{"formula": "low-cristobalite SiO2(101) carrying 4.9 single (Q³) SiOH groups per 100 Å²", "case": "reaction O-SiH(NMe2)2* + H2O → O-Si(NMe2)2(OH)* + H2 (co-reactant's ligand exchange; following O-H* + SiH(NMe2)3 → O-SiH(NMe2)2* + HNMe2; the grafted Si is bonded to one O of the surface), cell area 1.63 nm²", "xc": "HSE06-D3(BJ)//r2SCAN+rVV10 with a CCSD(T) cluster correction", "remark": "not checked against measurements; includes a rearrangement after desorption", "ΔE for desorption of the volatile product [eV]": -0.40}